[DFT (r2SCAN)] CaSn5Te6 [C2/m, #12]: harmonic average of the effective mass of holes over crystal directions = 0.104 m_0
[DFT (r2SCAN)] Pb2MgS3 [P-3m1]: harmonic average of the effective mass of holes over crystal directions = 0.254 m_0
[DFT (PBEsol)] HfZr2SiO8 [P-42m, #111] (remark: doubtful: two programs disagree under PBEsol): harmonic average of the effective mass of holes over crystal directions = 3.081 m_0
[DFT-LDA] RbAuF6 [R-3m]: harmonic average of the effective mass of holes over crystal directions = 3.863 m_0, arithmetic mean of the Voigt and Reuss shear moduli = 8.82 GPa, polycrystalline Young's modulus (Hill) = 24.57 GPa, C11 = 73.89 GPa, C12 = 31.53 GPa
[DFT (PBEsol)] CdZn5Se2Te4 [P3m1, #156]: harmonic average of the effective mass of holes over crystal directions = 0.203 m_0, arithmetic mean of the Voigt and Reuss shear moduli = 22.19 GPa, polycrystalline Young's modulus (Hill) = 58.28 GPa, C11 = 82.96 GPa, C12 = 39.23 GPa
[HISS] In5GaAlAsSb6 [Cm]: harmonic average of the effective mass of holes over crystal directions = 0.225 m_0, enthalpy of mixing ΔH_mix from the Imm2 end members Ga6AlAsSb6 and In6AlAsSb6 = 3.242 meV/atom
[DFT (PBEsol)] CaCd2Al2Se6 [P1]: harmonic average of the effective mass of holes over crystal directions = 1.227 m_0, arithmetic mean of the Voigt and Reuss shear moduli = 10.76 GPa, polycrystalline Young's modulus (Hill) = 28.87 GPa, Poisson's ratio (Voigt–Reuss–Hill average) = 0.341, longitudinal wave velocity of the polycrystalline aggregate = 3.233 km/s
[DFT-LDA] LuBiO2I2 [P4mm, #99] (remark: doubtful): harmonic average of the effective mass of holes over crystal directions = 0.581 m_0